{"formula": "hydrogenated amorphous silicon carbonitride (SiCN:H) with 39% H (modelled as Si36N22C28H54)", "case": "one Xe atom, at one cell's bottleneck, in a ring of 13 Si, 10 C and 3 N atoms, centred 1.63 Å from the nearest atom of the undisturbed glass, closest contact Xe to H 2.60 Å", "xc": "r²SCAN+rVV10", "remark": "the glass is a bond-switching model", "jump distance [Å]": 5.6, "maximum host-atom displacement between the endpoints of the migration step [Å]": 0.3, "barrier height of that single hop above the higher of its two minima, at coarser numerical settings [eV]": 1.37, "diffusion barrier of that individual hop from its more stable site, with coarser settings [eV]": 1.70}
{"formula": "Ru(0001), with a quarter layer of O in hcp hollows (2×2)", "case": "Ti atom (bonded to 4 I, and to O and 2 Ru of the surface) of intact adsorbed TiI4, coverage 0.99 per nm²", "xc": "PBEsol ΔSCF on r²SCAN+rVV10 geometries", "remark": "its lab check passed, but had no case like this; partly dissociated, with a bond stretched by over 18%; its calibration, in a metal, may not carry over; at best metastable, as a reacted form is lower; a bond of the surface opens; less sure for a transition metal in a compound", "BE(Ti 2p3/2) relative to the Fermi edge with single-line experimental calibration [eV]": 454.82}
{"formula": "monoclinic ZrO2 with a (210) twin boundary", "xc": "PBEsol", "remark": "from thin grains and few k-points, so it can be tenths of an eV off; the two grains' band edges are offset, which narrows the gap", "E_HOMO − E_VBM,bulk [eV]": -0.04, "E_LUL − E_CBM,bulk [eV]": 0.05}
{"formula": "amorphous In-Ga oxide (In:Ga = 1:1)", "case": "O atom (bonded to 3 In and 1 Ga; 2.66 Å from the defect) at an O vacancy holding one H (charge +1; as H on metal; the missing O was bonded to 1 In and 3 Ga; nearest metals Ga at 1.8 Å, In at 2.0 Å, Ga at 2.5 Å, Ga at 2.7 Å and Ga at 3.0 Å)", "xc": "r²SCAN", "remark": "not checked against measurements; a learned potential made the glass; without the cell's charged background, about 0.2 eV higher per unit of positive charge; with the core hole its sign may differ", "O 1s binding energy shift in the initial-state approximation, relative to the O mean in the pristine film [eV]": 0.84, "initial-state contribution to the O 1s binding energy shift, referenced to the same atom with no defect present [eV]": 0.09}
{"formula": "amorphous SiO2 with 4.1 F per nm²", "case": "reaction F* + HfCl4 → Cl* + HfFCl3, 1.45 nm² cell", "xc": "ωB97M-V//r²SCAN+rVV10", "remark": "not checked against measurements; one patch of a glass that a learned potential made; the slab has a lower form", "reaction energy with the products still adsorbed, referenced to the separated reactants [eV]": -0.09, "E(separated products) − E(separated reactants) [eV]": 0.32, "gaseous product desorption energy [eV]": 0.41}
{"formula": "(Al, Ta) co-doped monoclinic ZrO2 (P21/c) with 12.5% Al and 12.5% Ta on the cation sites", "case": "stress-free, one quasi-random Zr24Al4Ta4O64 cell", "xc": "r²SCAN+rVV10", "lattice angle β [degrees]": 98.3, "volume/cation [Å3]": 33.90}
{"formula": "CdS", "sg": "P63mc, hexagonal", "case": "intrinsic I2 fault on the (0001) plane, under 2% tensile biaxial strain in the plane, repeated every 46 Å", "xc": "HSE06 on r²SCAN geometries", "remark": "not checked against measurements", "calculated band gap reduction [eV]": 0.037, "valence band edge shift with respect to the perfect crystal [eV]": 0.012, "conduction band offset relative to the perfect crystal (positive upward) [eV]": -0.024, "calculated bandgap of the fault-free crystal [eV]": 2.121}
{"formula": "Si(100)-(2×1) with two H per dimer, one on each dimer atom", "case": "reaction Si-H* + MoOCl4 → Si-(MoOCl4·H)*, 1.18 nm² cell", "xc": "optB88-vdW//r²SCAN+rVV10", "remark": "r2SCAN+rVV10 missed its lab check on barriers", "transition-state energy relative to the separated reactants [eV]": -0.15}
{"formula": "aqueous equilibrium [NbO(OH)4(H2O)]⁻ + C4H6O6 ⇌ [NbO(C4H4O6)(OH)2]⁻ + 3 H2O", "case": "ligand, in any protonation state: L-tartrate", "xc": "r²SCAN-D4/SMD//B3LYP-D4 with 12 explicit outer waters", "remark": "not checked against measurements, and ωB97M-V/SMD's mean absolute error on binding constants is 1.8 log units", "log_10 K (25 °C)": 8.3}
{"formula": "Ti5Si3", "sg": "P63/mcm", "case": "Ti vacancy", "xc": "r²SCAN", "remark": "this method missed its lab check on diffusion in compounds; uses lower magnetic states in which it wasn't relaxed", "E_f,eff (300 °C, stoichiometric composition) [eV]": 2.67}
{"formula": "β-Ga2O3", "case": "Si-for-Ga substitution adjacent to interstitial H (Si_Ga–H_i), charge 0, at a 4-fold site of Ga, C1 symmetry, local vibrational mode: the highest of 5, mainly a stretch of Si-H", "xc": "HSE06 at r²SCAN's lattice", "remark": "rough, as the stretch pulls hard on its neighbours", "mode frequency (harmonic) [cm⁻¹]": 1917}
{"formula": "Al5Mo", "sg": "R-3c, rhombohedral", "case": "exchange of a host Al atom with a neighboring Al vacancy, 2.79 Å jump with fractional vector -0.66, -0.34, 0, from the 18e Al site to an equivalent one", "xc": "LAK + a wind-force scattering model", "remark": "the same calculation in r2SCAN missed its lab check; its sign is often wrong in transition metals", "wind effective charge–resistivity product K for current along the hop direction (negative if the atom is pushed with the electrons) [μΩ-cm]": -29}
{"formula": "wurtzite CoO(0001) with 5.7 bridging OH per nm² (a model of native cobalt oxide)", "case": "reaction OH* + BuSH → SBu* + H2O (BuSH = butanethiol), 1.40 nm² cell, gas at 10 Pa", "xc": "transition-state theory on HSE06-D3(BJ)//r²SCAN+rVV10", "remark": "r2SCAN+rVV10 missed its lab check on sticking probabilities; includes a rearrangement of the surface", "activation energy of the reaction from the adsorbed state, from the local Arrhenius slope at 250 °C [eV]": 0.09, "common logarithm of the forward reaction rate coefficient (per second, from the adsorbed state) at 250 °C": 11.6}
{"formula": "AlCl* dissociation to Al* and Cl* on Al-terminated Al3Ti(110)", "xc": "rev-vdW-DF2", "remark": "this method missed its lab check", "energy barrier for the surface reaction from the adsorbed initial state [eV]": 0.68, "apparent activation energy relative to the gas-phase reactant [eV]": -1.39}
{"formula": "germanium (100)-(2×1) surface with one OH group and one hydrogen atom per dimer and the groups lined up on one side of the row", "case": "band of the Hf-Cl stretch of Cl bonded to Hf (the higher in wavenumber of 2 such; one mode per cell) at the reacting site after the step O-H* + HfCl4 → O-HfCl3* + HCl, 1.3 nm² cell", "xc": "PBEsol", "remark": "not checked against measurements; the product may have lower forms", "infrared intensity per cell for polarization perpendicular to the surface [km/mol]": 33}
{"formula": "a shorted capacitor of wurtzite AlN (0001) between V-ended VN(111) electrodes", "case": "8 cation planes thick, rock-salt VN strained to fit the film, abrupt single-domain model", "xc": "PBEsol on r²SCAN+rVV10 geometries", "remark": "the same calculation in HSE06 missed its lab check; the electrode is strained by up to 5.6%; an electrode reconstructed", "n-type Schottky barrier with polarisation pointing away from the interface [eV]": 1.29, "electron barrier height for polarization directed toward the interface [eV]": 2.51, "hole barrier Φh at the interface with negative bound polarization charge [eV]": 2.98, "hole SBH at the interface on the head side of the polarization vector [eV]": 1.76}
{"formula": "V_O defect in the interface region of a-ZrO2 on a-Al2O3", "case": "0.1 Å into the amorphous Al2O3 from interface 1, total charge +1, reaction: H in the O vacancy → the vacancy + H on a nearby anion", "xc": "HSE06", "remark": "one path at one site in one model; an end point may not be fully relaxed; not checked against measurements", "barrier height for the reverse reaction [eV]": 0.66}
{"formula": "polar orthorhombic (Pca21) ZrO2 with Y on 6.25% of the cation sites and compensating vacancies on 1.56% of the O sites", "case": "(001) film at -1% biaxial strain, one quasi-random Zr30Y2O63 cell, uniform polarization reversal through the tetragonal structure", "xc": "r²SCAN+rVV10", "transition-state volume per cation [Å3]": 33.79, "calculated band gap (at the transition state) [eV]": 4.1}
{"formula": "initially bare bixbyite In2O3(111), after replacing 5.1 O per nm² by S", "case": "1.78 nm² cell", "xc": "HSE06//r²SCAN+rVV10", "vacuum level shift relative to the unmodified surface, referenced to the electrostatic potential deep in the slab [eV]": 0.86}
{"formula": "gas-phase reaction Cu(nacnac)(py) → Cu(nacnac) + pyridine", "case": "nacnac: N,N'-dimethyl-2,4-pentanediiminato, py: pyridine", "xc": "a collision-limit estimate on PBE0-D3(BJ)", "remark": "not checked against measurements", "upper bound on log10(k∞/s⁻¹) at 200 °C": 8.0, "upper bound on log10(k∞/s⁻¹) at 300 °C": 9.8, "upper bound on log10(k∞/s⁻¹) at 400 °C": 11.1}
{"formula": "the Σ11 (77-1)/(-5-57)[1-10] asymmetric tilt grain boundary in rock-salt TiN", "xc": "PBEsol", "remark": "not checked against measurements", "work of separation (W_sep) [J m⁻²]": 3.94}
{"formula": "amorphous Al2O3 with 7.2 OH per nm²", "case": "band of the Al-O stretch of OH bonded to Al (mixed with the motion of the slab's own bonds; one mode per cell) at the reacting site before the step O-H* + SiMe3(NMe2) → O-SiMe3* + HNMe2, 1.1 nm² cell", "xc": "rev-vdW-DF2", "remark": "not checked against measurements; one small patch, and a learned potential made the glass", "infrared intensity per cell for polarization perpendicular to the surface [km/mol]": 27}
{"formula": "the aqueous cleavage of the Si-O bond of Si(OSiH3)(OH)2-OSiH3 (a cluster model of SiO2) by NH3", "case": "3 further explicit waters, etchant at 1 mol/L, an alternative to the lowest path found, associative path", "xc": "PBE0-D3(BJ)/SMD//B3LYP-D4", "remark": "this method missed its lab check", "ΔG‡ at 25 °C (maximum rise in G from the reactants or any prior minimum) [kJ mol⁻¹]": 115.6}
{"formula": "aluminum-doped HfO2, monoclinic P21/c polymorph, 6.25% cation-site substitution, 1.56% of O sites vacant as compensation", "case": "clamped to the polar phase's (111) plane at +3% biaxial strain, in its own lowest orientation, one quasi-random Hf30Al2O63 cell", "xc": "PBEsol", "remark": "not checked against measurements", "mean static dielectric constant at fixed strain": 20.7, "static relative permittivity perpendicular to the film plane, strain held fixed, long axis inclined about 55° and twofold axis about 55° to the normal, the normal within the obtuse monoclinic angle": 18.7, "⟨ε∞⟩": 4.97, "lowest eigenvalue of the clamped static dielectric tensor": 16.4, "middle eigenvalue of the static dielectric tensor at fixed strain": 20.0, "greatest principal value of the static relative permittivity tensor at zero strain change": 25.5}
{"formula": "Si(001) 2×1 surface, H-terminated away from the reaction site, with one P atom in the nearest top-layer site of the same kind not bonded to the reaction site", "case": "reaction SiHCl3(g) → SiHCl2* + Cl* (dissociative adsorption) at the two atoms of one dimer (bare Si and bare Si), no H on P, 2.36 nm² cell", "xc": "r²SCAN+rVV10", "zero-point energy correction to the activation energy from the adsorbed state [eV]": -0.01, "ΔE_ZPE of the TS with respect to the separated reactants [eV]": 0.00, "ZPE contribution to the adsorption energy of the precursor state before reaction [eV]": 0.01, "zero-point vibrational contribution to the energy of reaction, with the separated reactants as the zero of energy and the product as the final state [eV]": 0.02}
{"formula": "Cu_S in free-standing monolayer 2H-WS2", "xc": "HSE06", "remark": "a lower bound, as the guest's own compounds aren't counted; not checked against measurements", "ΔEf, neutral charge state, W-rich, Cu supplied by fcc Cu [eV]": 2.41, "ΔEf, neutral charge state, S-rich, Cu supplied by fcc Cu [eV]": 3.78}
{"formula": "exchange reaction Al(CH3)3(g) + AlH3(g) → AlH(CH3)2(g) + AlH2(CH3)(g)", "xc": "ωB97X-D3(BJ)", "length of the newly formed Al–H bond in the first product [Å]": 1.59, "first-product Mayer bond order for the newly created Al–H bond": 0.94, "first product's Hirshfeld charge on aluminum [e]": 0.55, "length of the newly formed Al–C bond in the second product [Å]": 1.95, "Mayer bond index for the Al-C bond formed in the second product": 1.07, "charge on the aluminum centre in the second product by Hirshfeld partitioning [e]": 0.52}
{"formula": "freestanding (001)-oriented HfO2 thin film 6 cation layers thick, cut from the ferroelectric orthorhombic Pca2_1 phase", "case": "polar axis c, 1×2 cell, with 2 × (OH⁻ added on the positive face and H⁺ added on the negative face), doped with 1 Ca for Hf and 1 O vacancy per 52 Å² cell, dopants in the outermost cation layer at the polarization's positive face", "xc": "LDA on r²SCAN+rVV10 geometries", "remark": "not checked against measurements; sensitive to the arrangement of H", "doping-induced shift of the vacuum level at the positive polar face relative to that at the negative polar face [eV]": 0.75}
{"formula": "the gas-phase ion-pair formation e⁻ + HfBr(NMe2)3 → Hf(NMe2)3⁺ + Br⁻ + e⁻", "xc": "r²SCAN-D4//ωB97X-D3(BJ)", "remark": "not checked against measurements", "thermodynamic energy threshold E_thr at 0 K [eV]": 6.94}
{"formula": "the reaction Al(C2H5)2Cl* → Al(C2H5)Cl* + C2H5* on Al/Ni-terminated NiAl(110)", "xc": "RPBE//rev-vdW-DF2", "energy barrier for the surface reaction from the adsorbed initial state [eV]": 0.39, "apparent activation energy relative to the gas-phase reactant [eV]": 0.15}
{"formula": "gaseous Rh(iPr-amd)⁻", "case": "quartet, anion of: (N,N'-diisopropylacetamidinato)rhodium", "xc": "B2GP-PLYP-D3(BJ)//ωB97X-D3(BJ)", "remark": "the doublet is spin-contaminated, so the true gap may differ much; a ground state's spin is unsure", "electronic energy of the doublet relative to the quartet [eV]": 0.12}
{"formula": "surface reaction RhH(PF3)3* → Rh(PF3)3* + H* on the Si-terminated MnP-type RhSi(011) surface (axes b < a < c)", "xc": "rev-vdW-DF2", "remark": "this method missed its lab check", "energy barrier for the surface reaction from the adsorbed initial state [eV]": 0.02}